PbTiSrBaO6 (Cm) was studied in r²SCANh (remark: doubtful: it includes the strain energy of another functional's geometry), where its enthalpy of mixing ΔH_mix from the Imm2 end members BaSrPb2O6 and BaSrTi2O6 equals 17.88 meV/atom.